Calculated properties

At the DFT (LDA) level, ZrVW2 (P4/mmm) shows a V/N of 15.8 Å3/atom.